Computed values

crystal; case; method; remark; net spin magnetization summed over all Al sites [electrons]; net spin magnetization summed over all O sites [electrons]; net spin magnetization summed over all Se sites [electrons]
α-Al₂O₃; Se(O), q = +1, S = 1/2, approximately C2 symmetry; PBEsol on HSE06 geometries; this charge is never the stable one; 0.06; 0.41; 0.53